Calculated properties

Q: What does DFT (r2SCAN) give for a film of TaIr on ZnO(0001)?
A: The interfacial energy per unit area (γ_int) is 1.10 J/m^2.

Task: estimate the DFT (r2SCAN) result for a film of Rh2Ge on CdTe(110).
Answer: interfacial energy per unit area (γ_int) 0.91 J/m^2

Q: What does DFT (r2SCAN) give for a film of RhSi on Ga2AsP(110)?
A: The interfacial energy per unit area (γ_int) is 1.28 J/m^2.

Task: estimate the DFT (r2SCAN) result for a film of ZrSi2 on CdS(000-1).
Answer: interfacial energy per unit area (γ_int) -1.18 J/m^2

Task: estimate the DFT (r2SCAN) result for CuAl on O-terminated diamond(110).
Answer: interfacial energy per unit area (γ_int) -4.25 J/m^2

Task: estimate the DFT (r2SCAN) result for VIr on AlAs(001).
Answer: interfacial energy per unit area (γ_int) 1.07 J/m^2

Q: What does DFT (r2SCAN) give for Rh on InGaP2(001)?
A: The interfacial energy per unit area (γ_int) is -1.06 J/m^2.

Q: What does DFT (r2SCAN) give for V2C on Ga2AsP(001)?
A: The interfacial energy per unit area (γ_int) is 1.30 J/m^2.

Q: What does DFT (r2SCAN) give for a film of TiNi on GaN(10-10)?
A: The interfacial energy per unit area (γ_int) is -0.22 J/m^2.

Task: estimate the DFT (r2SCAN) result for a film of VRh3 on GaN(000-1).
Answer: interfacial energy per unit area (γ_int) 1.23 J/m^2

Q: What does DFT (r2SCAN) give for PdIn on SiGe(110)?
A: The interfacial energy per unit area (γ_int) is 0.54 J/m^2.

Task: estimate the DFT (r2SCAN) result for a film of TaNi2Ga on diamond(111).
Answer: interfacial energy per unit area (γ_int) 3.05 J/m^2

Q: What does DFT (r2SCAN) give for a film of PdSn on Ge(111)?
A: The interfacial energy per unit area (γ_int) is 0.72 J/m^2.

Task: estimate the DFT (r2SCAN) result for a film of Cr3Si on O-terminated diamond(001).
Answer: interfacial energy per unit area (γ_int) -0.82 J/m^2

Q: What does DFT (r2SCAN) give for a film of GdB6 on β-Ga2O3(100)?
A: The interfacial energy per unit area (γ_int) is -2.61 J/m^2.

Q: What does DFT (r2SCAN) give for a film of Rh on AlAs(001)?
A: The interfacial energy per unit area (γ_int) is -0.11 J/m^2.

Q: What does DFT (r2SCAN) give for BaSi on ZnTe(001)?
A: The interfacial energy per unit area (γ_int) is -1.44 J/m^2.

Q: What does DFT (r2SCAN) give for a film of ScCu on 3C-SiC(110)?
A: The interfacial energy per unit area (γ_int) is 1.08 J/m^2.

Q: What does DFT (r2SCAN) give for a film of Ba on SiGe(110)?
A: The interfacial energy per unit area (γ_int) is -0.50 J/m^2.

Q: What does DFT (r2SCAN) give for a film of α-FeSi2 on AlN(10-10)?
A: The interfacial energy per unit area (γ_int) is 2.53 J/m^2.

Task: estimate the DFT (r2SCAN) result for a film of Pt3In on AlGaN2(000-1).
Answer: interfacial energy per unit area (γ_int) 1.53 J/m^2

Q: What does DFT (r2SCAN) give for LaPd5 on α-Ga2O3(0001)?
A: The interfacial energy per unit area (γ_int) is -0.54 J/m^2.

Task: estimate the DFT (r2SCAN) result for a film of Ru2Si on Si(110), with interfacial In.
Answer: interfacial energy per unit area (γ_int) -0.14 J/m^2

Q: What does DFT (r2SCAN) give for a film of YH2 on 4H-SiC(000-1)?
A: The interfacial energy per unit area (γ_int) is 1.46 J/m^2.